When Na2Mg2SbBi (P4mm, No. 99) is calculated with HSE, the average volume per atom is 28.1 Å³/atom.

When ordered VMo0.5W0.5 (Pmmm, No. 47) is calculated with HSEsol, the average volume per atom is 14.0 Å³/atom.